| Crystal | Symmetry | Case | Theory | Remark | Result |
|---|---|---|---|---|---|
| baddeleyite-type hafnium dioxide | - | La_Hf-Ta_Hf pair, ground-state structure at each charge state q | DFT-r2SCAN | the supercell may bias an open shell's anisotropy; not checked against measurements | change in formation energy per unit tensile biaxial strain in the (001) plane for charge state +1 with the Fermi level at the valence band maximum -149 meV/%; formation energy change per unit tensile strain under [100] uniaxial stress, q = +1, EF at the valence band maximum 4 meV/% |
| alpha-aluminium oxide | - | C_O-Zn_Al pair, ground-state structure at each charge state q | DFT-r2SCAN | the supercell may bias an open shell's anisotropy; not checked against measurements | change in formation energy per unit tensile biaxial strain in the (001) plane for charge state -1 with the Fermi level at the valence band maximum -328 meV/%; rate of change of the formation energy with uniaxial-stress tensile strain along [100], q = -1, Fermi energy at the valence band edge, lowest value over orientations -158 meV/%; maximum strain derivative of the defect formation energy over orientations, uniaxial tension along [100], charge state -1, Fermi level at the VBM -84 meV/% |
| Si2N2O | Cmc21 | C on N's site next to N on O's site, in its lowest form at each charge | DFT-HSE06 | the supercell may bias an open shell's anisotropy; not checked against measurements | change in formation energy per unit tensile biaxial strain in the (001) plane for charge state +1 with the Fermi level at the valence band maximum 133 meV/%; formation energy change per unit tensile strain under [100] uniaxial stress, q = +1, EF at the valence band maximum 132 meV/% |
| beta-silicon nitride | - | Fe_Si center, ground-state structure at each charge state q | DFT-r2SCAN | the spin is unsure; the supercell may bias an open shell's anisotropy; a doubtful electronic state; not checked against measurements | strain derivative of the formation energy in charge state 0 under tensile biaxial strain in the (001) plane -101 meV/%; strain derivative of the defect formation energy for uniaxial stress along [100] (tensile strain positive), charge state 0, minimum over defect orientations -64 meV/%; rate of change of the formation energy with uniaxial-stress tensile strain along [100], q = 0, highest value over orientations 8 meV/% |
| alpha-quartz silicon dioxide | - | Sn_Si-O_i pair, ground-state structure at each charge state q | DFT-HSE06 | the supercell may bias an open shell's anisotropy; not checked against measurements | change in formation energy per unit tensile biaxial strain in the (001) plane for charge state +1 with the Fermi level at the valence band maximum -84 meV/%; rate of change of the formation energy with uniaxial-stress tensile strain along [100], q = +1, Fermi energy at the valence band edge, lowest value over orientations -83 meV/%; maximum strain derivative of the defect formation energy over orientations, uniaxial tension along [100], charge state +1, Fermi level at the VBM 35 meV/% |
| magnesia | - | Al_Mg-N_O pair, ground-state structure at each charge state q | DFT-r2SCAN | the supercell may bias an open shell's anisotropy; not checked against measurements | min. slope of formation energy vs. (001) biaxial tensile strain across orientational variants of the defect, q = +1, EF = VBM 2 meV/%; maximum dE_f/dε over defect orientations for biaxial tensile strain in the (001) plane, q = +1, EF at the VBM 10 meV/%; rate of change of the formation energy with uniaxial-stress tensile strain along [110], q = +1, Fermi energy at the valence band edge, lowest value over orientations -31 meV/%; maximum strain derivative of the defect formation energy over orientations, uniaxial tension along [110], charge state +1, Fermi level at the VBM 33 meV/% |